DFT results

formula  symmetry  method  excess of the least direct gap over the band gap by DD-r2SCANH [eV]
TlGeCl3  Pna21  DD-r²SCANH with spin-orbit coupling  0.06
In1 P5 Ru1 Si2  P1, triclinic  DD-r²SCANH with spin-orbit coupling  0.16
ordered Mg₀.₅Zn₀.₅O  Pna2₁, orthorhombic  DD-r²SCANH with spin-orbit coupling  0.00
BiCuSnO2S  P4/nmm  DD-r²SCANH with spin-orbit coupling  0.18
Sc₄C₃ (scandium carbide)  I4̄3d, cubic  DD-r²SCANH  0.00
Ba1 Cd1 Lu1 P1 Se2  Cmcm, orthorhombic  DD-r²SCANH with spin-orbit coupling  0.18
Hf₃Ni₄Sb₄ (hafnium nickel antimonide)  I4̄2m, tetragonal  DD-r²SCANH with spin-orbit coupling  0.35
Al3 Nb1 O12 P2  C222₁, orthorhombic  DD-r²SCANH with spin-orbit coupling  0.00